r2SCAN+U+rVV10 run on orthorhombic NiSeO₄ (Cmcm, orthorhombic) finished: formation energy per atom = -1.0 eV atom⁻¹
DFT-r2SCAN run on hexagonal Ba(BF₄)(PF₆) (P6̄2m, hexagonal) finished: net magnetic moment μ = 0.0 Bohr magnetons per atom
DFT-r2SCAN run on orthorhombic Ba₃AlP₃ (Cmce, orthorhombic) finished: optical dielectric constant calculated with r2SCAN = 7.77
DFT-r2SCAN run on orthorhombic CaAg₂Ga (Pnma, orthorhombic), (001) face finished: surface formation energy = 0.9 J/m^2
r2SCAN+rVV10 run on chalcopyrite ZnSiAs₂ finished: net magnetic moment μ = 0.0 Bohr magnetons per atom
r2SCAN+rVV10 run on BiOS (Cmce), (101) surface finished: IP = 4.8 eV
DFT-r2SCAN run on tetragonal BaPdIn₂Sn (I4mm, tetragonal), (001) face finished: r2SCAN-calculated energy of nondissociative adsorption of H₂O = -0.57 eV
DFT-r2SCAN run on Ta4Nb4Ru (I4/mmm) finished: mass per unit volume = 12.70 g/cm3, signed distance to the hull of all other phases (positive above) = -6 meV atom⁻¹, energy of cohesion = 7.26 eV atom⁻¹, density of states at the Fermi energy = 1.00 per eV per atom
DFT-HSE06 run on tetragonal CdZnGe₂As₄ (I4̄, tetragonal) finished: calculated smallest direct gap = 0.71 eV, calculated energy gap including spin-orbit interaction = 0.61 eV
DFT-r2SCAN run on orthorhombic BaGe (Cmcm, orthorhombic) finished: mass per unit volume = 5.27 g/cm3, signed distance to the hull of all other phases (positive above) = -30 meV atom⁻¹, energy of cohesion = 3.67 eV atom⁻¹, density of states at the Fermi energy = 0.22 per eV per atom
DFT-r2SCAN run on Sc2CuAl3 (R-3m) finished: mean E_vac for a set of vacancies = 1.74 eV
DFT-r2SCAN run on rhombohedral Co₄GaGe₃ (R3, rhombohedral) finished: net magnetic moment μ = 0.4 Bohr magnetons per atom